DFT results

At the DFT (r2SCAN) level, ordered Zr0.5Ti0.5Ir2Cu (space group P4/mmm) (external pressure of 4 GPa) shows a DOS near EF (about ±0.4 eV) of 0.701 states/eV per atom.
At the revTPSS level, VWO4 (space group I4_1md) shows a DOS near EF (about ±0.4 eV) of 0.381 states/eV per atom.
According to DFT-PBEsol, AuCuTa6 (space group P4/mmm) has a DOS near EF (about ±0.4 eV) of 0.861 states/eV per atom.
According to DFT-PBEsol, InMo3O9 (space group P6mm) has a DOS near EF (about ±0.4 eV) of 0.333 states/eV per atom, a spin polarization around the Fermi energy of 11.27 % and a maximum local spin moment of 0.167 μB.
At the DFT (r2SCAN) level, Tl2SbBi (space group Ima2) shows a DOS near EF (about ±0.4 eV) of 0.184 states/eV per atom and an energy per atom referenced to the P-4m2 atomic arrangement of 0.321 meV/atom.
According to r2SCAN+D3(BJ), VWS3Se (space group P3m1) (at 6 GPa) has a DOS near EF (about ±0.4 eV) of 0.189 states/eV per atom, a spin polarization around the Fermi energy of -49.86 % and a maximum local spin moment of 0.863 μB.
According to rVV10, CoTaSe5 (space group Cmcm) has a DOS near EF (about ±0.4 eV) of 0.723 states/eV per atom, a Hill-averaged shear modulus GH of 16.62 GPa, a Young's modulus E in the Hill approximation of 44.46 GPa and a Hill-averaged Poisson ratio of 0.337.
According to DFT (r2SCAN), MnZn6Ga6 (space group C2/m) has a DOS near EF (about ±0.4 eV) of 0.350 states/eV per atom, a spin polarization around the Fermi energy of -19.25 % and a maximum local spin moment of 3.368 μB.